Simulation summary

* orthorhombic LiAgScAlSe4 in Ama2, No. 40: r²SCAN (remark: doubtful) hole mass (harmonic mean over directions) 1.101 m_e
* InGa2AlP4 in I-4: PBEsol hole mass (harmonic mean over directions) 0.236 m_e, shear modulus (Hill average) 44.84 GPa, Young's modulus (Hill average) 113.4 GPa, elastic constant C11 122.0 GPa, elastic constant C12 60.00 GPa
* cubic Be6CdHgSe8 in F-43m, No. 216: LDA hole mass (harmonic mean over directions) 0.374 m_e
* monoclinic Bi2YInO6 in Pc, No. 7, (001)-plane biaxial strain: +2.4%: PBEsol (remark: doubtful) hole mass (harmonic mean over directions) 1.949 m_e
* hexagonal Na3Ba3As2Bi in P-62m, No. 189: PBEsol hole mass (harmonic mean over directions) 0.214 m_e, shear modulus (Hill average) 21.60 GPa, Young's modulus (Hill average) 52.54 GPa, elastic constant C11 53.14 GPa, elastic constant C12 15.31 GPa
* tetragonal Cs2Na2Mg4Sb3As in I4mm, No. 107: SCAN hole mass (harmonic mean over directions) 0.532 m_e
* r-BN: r2SCAN+rVV10 (remark: doubtful) hole mass (harmonic mean over directions) 0.925 m_e
* monoclinic C4Br2F6Te in C2/c, No. 15, under an applied pressure of 4.5 GPa: rVV10 hole mass (harmonic mean over directions) 1.608 m_e
* monoclinic Ge4SSe3 in Pm, No. 6, uniaxially strained by +1% along [010]: mBJ hole mass (harmonic mean over directions) 1.256 m_e
* Ga5Al3AsSb7 in Pmm2: PBEsol (remark: doubtful: the gap is so narrow that the bands may be inverted) hole mass (harmonic mean over directions) 0.072 m_e
* hexagonal WSSe in P-6m2, No. 187, (0001)-plane biaxial strain: -1%: LDA hole mass (harmonic mean over directions) 0.799 m_e
* trigonal BaHfN2O8 in P-3m1, No. 164: PBEsol (remark: doubtful: two programs disagree under PBEsol) hole mass (harmonic mean over directions) 2.366 m_e